Simulation summary

According to HSE06, Li on Al's site next to Mg on Al's site in wurtzite AlN in P63mc (charge -1, spin 1, about Cs symmetry, nucleus: Al with 4 N at 1.84 to 1.90 Å, 3.87 Å from the atom with the most spin, mean of 2 alike) has a ²⁷Al quadrupolar coupling constant of 5.53 MHz, an asymmetry parameter of the electric-field-gradient (EFG) tensor of 0.39, a spin density integrated over the atom's Voronoi cell of -0.002 electrons, a s-orbital spin population in the atom's PAW sphere of -0.003 electrons, a l = 1 component of the spin population in the atom's PAW sphere of -0.005 electrons and a d contribution to the site's PAW-sphere spin magnetisation of 0.004 electrons.